{"formula": "GeC5", "sg": "P3m1, trigonal", "case": "+2.4% biaxial strain in the (0001) plane", "xc": "GGA-PBEsol", "remark": "without LO-TO splitting", "highest Γ-point phonon frequency [cm-1]": 1226}
{"formula": "LiRh2As", "sg": "Fm-3m", "case": "at 12 GPa", "xc": "GGA-PBEsol", "remark": "without LO-TO splitting", "highest Γ-point phonon frequency [cm-1]": 477}
{"formula": "Ta3V8W", "sg": "R3m, rhombohedral", "xc": "PET-OMat-S (machine-learned potential)", "remark": "without LO-TO splitting", "highest Γ-point phonon frequency [cm-1]": 382}
{"formula": "Ru5Ni3", "sg": "Pmm2", "xc": "PET-OMat-S (machine-learned potential)", "remark": "without LO-TO splitting", "highest Γ-point phonon frequency [cm-1]": 262}
{"formula": "Sc2InN3", "sg": "P-3m1, trigonal", "xc": "GGA-PBEsol", "remark": "without LO-TO splitting", "highest Γ-point phonon frequency [cm-1]": 615}
{"formula": "BaCdBiF", "sg": "P4/nmm, tetragonal", "xc": "r2SCAN meta-GGA", "remark": "without LO-TO splitting", "highest Γ-point phonon frequency [cm-1]": 214}
{"formula": "SnSi4C5", "sg": "P3m1, trigonal", "case": "-2.4% biaxial strain in the (0001) plane", "xc": "GGA-PBE", "remark": "without LO-TO splitting", "highest Γ-point phonon frequency [cm-1]": 928}
{"formula": "CdHgBr4", "sg": "P-4m2, tetragonal", "xc": "PBE+D3(BJ)", "remark": "without LO-TO splitting", "highest Γ-point phonon frequency [cm-1]": 189}
{"formula": "NbMoPt4Si6", "sg": "Pm, monoclinic", "xc": "MACE-MPA-0 (machine-learned potential)", "remark": "without LO-TO splitting", "highest Γ-point phonon frequency [cm-1]": 348}
{"formula": "omega-phase titanium", "case": "+1% uniaxial strain along [11-20], other dimensions held", "xc": "PET-OMAD-S (machine-learned potential)", "remark": "without LO-TO splitting", "highest Γ-point phonon frequency [cm-1]": 204}
{"formula": "B2 ScRu", "sg": "Pm-3m, cubic", "case": "-3.6% uniaxial strain along [001]", "xc": "GGA-PBE", "remark": "without LO-TO splitting", "highest Γ-point phonon frequency [cm-1]": 217}
{"formula": "cesium hexaiodostannate (Cs2SnI6)", "sg": "Fm-3m, cubic", "case": "+2% uniaxial strain along [111], other dimensions held", "xc": "GGA-PBE", "remark": "without LO-TO splitting", "highest Γ-point phonon frequency [cm-1]": 150}